First-principles data

We ran r2SCAN meta-GGA on cubic Ca6Si2ON [Fm-3m] and found that its plasma frequency is 2.76 eV, its rms Fermi velocity is 3.52 ×10⁵ m/s and its resistivity times mean free path is 26.2 ×10⁻¹⁶ Ω m².